First-principles data

Task: estimate the HSE06 hybrid DFT result for monoclinic Mg4Ag6InHg [P2/m, #10] (1/1 superlattice).
Answer: density of states within about 0.4 eV of the Fermi level 0.212 states/eV per atom

Q: What does WC give for B19′ NiTi?
A: The density of states within about 0.4 eV of the Fermi level is 0.908 states/eV per atom.

Q: What does GGA-PBEsol give for tetragonal NbMoN [P4/nmm, #129]?
A: The density of states within about 0.4 eV of the Fermi level is 0.314 states/eV per atom.

Task: estimate the r2SCAN meta-GGA result for monoclinic Sr2Ni4GaGe [P21/m, #11] (2/2 superlattice) (remark: doubtful: the average over energy may be far from the value at the Fermi level itself, and can even change the other way).
Answer: density of states within about 0.4 eV of the Fermi level 0.451 states/eV per atom

Q: What does GGA-PBEsol give for Cu2Ni2InSb [P-4m2] (2 + 2 superlattice)?
A: The density of states within about 0.4 eV of the Fermi level is 0.680 states/eV per atom.

Q: What does r2SCAN meta-GGA give for tetragonal CaCo2SiGe [I4mm, #107]?
A: The density of states within about 0.4 eV of the Fermi level is 0.449 states/eV per atom.

Task: estimate the optB88-vdW result for tetragonal ordered CaPd2Sn0.5Ge0.5Si [P4mm, #99] (2/2 superlattice).
Answer: density of states within about 0.4 eV of the Fermi level 0.505 states/eV per atom

Task: estimate the r2SCAN+SOC result for orthorhombic ordered Fe3Al0.5Ga0.5 [Pmmn, #59] (2/2 superlattice).
Answer: density of states within about 0.4 eV of the Fermi level 0.751 states/eV per atom, largest spin moment on one atom 2.515 μB and largest orbital moment on one atom, in size 0.072 μB

Q: What does r2SCAN meta-GGA give for Fe3Si [Pm-3n]?
A: The density of states within about 0.4 eV of the Fermi level is 0.466 states/eV per atom, the spin polarisation near the Fermi level is -21.41 % and the largest spin moment on one atom is 2.692 μB.
Measurements on Fe3Si (Cu2MnAl type, Fm-3m) find an ordered moment of 2.15 μB (for Fe, Fe II site).

Q: What does optPBE-vdW give for cubic Fe3Cd [Pm-3n, #223]?
A: The density of states within about 0.4 eV of the Fermi level is 0.987 states/eV per atom, the spin polarisation near the Fermi level is -59.62 %, the largest spin moment on one atom is 2.499 μB, the magnetocrystalline anisotropy (positive for an easy axis) is 0.000 meV/atom, the magnetocrystalline anisotropy per volume (positive for an easy axis) is 0.000 MJ/m³ and the orbital moment of the most magnetic element is 0.065 μB.

Q: What does GGA-PBEsol give for tetragonal MoCo2Al3 [P4/mmm, #123]?
A: The density of states within about 0.4 eV of the Fermi level is 0.687 states/eV per atom.

Task: estimate the BLYP result for orthorhombic CrAu5 [Cmmm, #65].
Answer: density of states within about 0.4 eV of the Fermi level 0.408 states/eV per atom, spin polarisation near the Fermi level 13.78 % and largest spin moment on one atom 3.947 μB